Calculated properties

With r2SCAN meta-GGA, we obtain for NiPSe (P21/c) a nickel 3d density of states at the Fermi energy per eV per nickel atom of 0.70, a phosphorus 3p density of states at the Fermi energy per eV per phosphorus atom of 0.38 and a selenium 4p density of states at the Fermi energy per eV per selenium atom of 0.28.
With r2SCAN meta-GGA, we obtain for Zr6CuGa2 (P-62m) a zirconium 4d density of states at the Fermi energy per eV per zirconium atom of 1.16, a copper 3d density of states at the Fermi energy per eV per copper atom of 0.14, a gallium 4s density of states at the Fermi energy per eV per gallium atom of 0.020 and a gallium 4p density of states at the Fermi energy per eV per gallium atom of 0.37.
With r²SCAN+U, we obtain for AgCdMnCl6 (P-31c) a silver 4d density of states at the Fermi energy per eV per silver atom of 0.42, a cadmium 4d density of states at the Fermi energy per eV per cadmium atom of 0.006, a manganese 3d density of states at the Fermi energy per eV per manganese atom of 0.41 and a chlorine 3p density of states at the Fermi energy per eV per chlorine atom of 0.23.
With r2SCAN meta-GGA, we obtain for CrFeRh14 (P4/mmm) a chromium 3d density of states at the Fermi energy per eV per chromium atom of 0.96, an iron 3d density of states at the Fermi energy per eV per iron atom of 0.50 and a rhodium 4d density of states at the Fermi energy per eV per rhodium atom of 1.10.
Calculations on Zr6P5 (C2/m) with r2SCAN meta-GGA yield a zirconium 4d density of states at the Fermi energy per eV per zirconium atom of 0.77 and a phosphorus 3p density of states at the Fermi energy per eV per phosphorus atom of 0.073.
With r2SCAN meta-GGA, we obtain for CmPN3 (P21) a Cm-6d N(EF) in states per eV per Cm atom of 0.054, a Cm-5f N(EF) in states per eV per Cm atom of 0.18, a phosphorus 3p density of states at the Fermi energy per eV per phosphorus atom of 0.012 and a nitrogen 2p density of states at the Fermi energy per eV per nitrogen atom of 0.21.
With r2SCAN meta-GGA, we obtain for LaCu5 (F-43m) a lanthanum 5d density of states at the Fermi energy per eV per lanthanum atom of 0.72, a lanthanum 4f density of states at the Fermi energy per eV per lanthanum atom of 0.085 and a copper 3d density of states at the Fermi energy per eV per copper atom of 0.10.
Calculations on HfCoGe2 (P4/nmm) with r2SCAN meta-GGA yield a hafnium 5d density of states at the Fermi energy per eV per hafnium atom of 0.43, a cobalt 3d density of states at the Fermi energy per eV per cobalt atom of 0.62, a germanium 4s density of states at the Fermi energy per eV per germanium atom of 0.037 and a germanium 4p density of states at the Fermi energy per eV per germanium atom of 0.20.
With r2SCAN meta-GGA, we obtain for Ti2Pt2Zn (P4/mbm) a titanium 3d density of states at the Fermi energy per eV per titanium atom of 0.64, a platinum 5d density of states at the Fermi energy per eV per platinum atom of 0.16 and a zinc 3d density of states at the Fermi energy per eV per zinc atom of 0.007.
Calculations on LaAu9Zn3 (C2/m) with r2SCAN meta-GGA yield a lanthanum 5d density of states at the Fermi energy per eV per lanthanum atom of 0.79, a lanthanum 4f density of states at the Fermi energy per eV per lanthanum atom of 0.098, a gold 5d density of states at the Fermi energy per eV per gold atom of 0.076 and a zinc 3d density of states at the Fermi energy per eV per zinc atom of 0.007.
With r2SCAN meta-GGA, we obtain for Sc6GeAs2S3 (C2/m) a scandium 3d density of states at the Fermi energy per eV per scandium atom of 0.48, a germanium 4s density of states at the Fermi energy per eV per germanium atom of 0.002, a germanium 4p density of states at the Fermi energy per eV per germanium atom of 0.11, an arsenic 4s density of states at the Fermi energy per eV per arsenic atom of 0.002, an arsenic 4p density of states at the Fermi energy per eV per arsenic atom of 0.069 and a sulfur 3p density of states at the Fermi energy per eV per sulfur atom of 0.050.
Calculations on Sc2Cu3Si (P63/mmc) with r2SCAN meta-GGA yield a scandium 3d density of states at the Fermi energy per eV per scandium atom of 0.91, a copper 3d density of states at the Fermi energy per eV per copper atom of 0.10 and a silicon 3p density of states at the Fermi energy per eV per silicon atom of 0.16.
With r2SCAN meta-GGA, we obtain for Y3Ru3Ge2Si (P-62m) an yttrium 4d density of states at the Fermi energy per eV per yttrium atom of 0.20, a ruthenium 4d density of states at the Fermi energy per eV per ruthenium atom of 0.40, a germanium 4s density of states at the Fermi energy per eV per germanium atom of 0.005, a germanium 4p density of states at the Fermi energy per eV per germanium atom of 0.25 and a silicon 3p density of states at the Fermi energy per eV per silicon atom of 0.049.
With r2SCAN meta-GGA, we obtain for Y6NiSe5 (C2/m) an yttrium 4d density of states at the Fermi energy per eV per yttrium atom of 0.42, a nickel 3d density of states at the Fermi energy per eV per nickel atom of 0.15 and a selenium 4p density of states at the Fermi energy per eV per selenium atom of 0.051.
With r2SCAN meta-GGA, we obtain for Cr3NbS8 (R-3m) a chromium 3d density of states at the Fermi energy per eV per chromium atom of 0.69, a niobium 4d density of states at the Fermi energy per eV per niobium atom of 0.13 and a sulfur 3p density of states at the Fermi energy per eV per sulfur atom of 0.52.
With r2SCAN meta-GGA, we obtain for Sc4C2As (Cmcm) a scandium 3d density of states at the Fermi energy per eV per scandium atom of 0.25, a carbon 2p density of states at the Fermi energy per eV per carbon atom of 0.030, an arsenic 4s density of states at the Fermi energy per eV per arsenic atom of 0.001 and an arsenic 4p density of states at the Fermi energy per eV per arsenic atom of 0.044.